DFT results

a parallel bilayer of Bi2Se3 with its upper layer shifted 1/6 of the cell's long diagonal from AbCaB BcAbC stacking, sites lettered from the bottom, anions in capitals, AbCaB CaBcA is at 1/3 / r²SCAN+rVV10 (remark: not checked against measurements) / energy relative to AbCaB CaBcA stacking 77.50 meV per unit cell / vertical separation between the closest atomic planes of neighboring layers 3.376 Å